With r²SCAN+SOC, we obtain for substitutional Zr on the Y site (Zr_Y) (14-fold site) in hexagonal Y₆PtIn₂ intermetallic [P6̄2m] (sublattice concentration 1/18) (remark: doubtful: it includes the strain energy of another functional's geometry) a substitutional energy of 0.31 eV.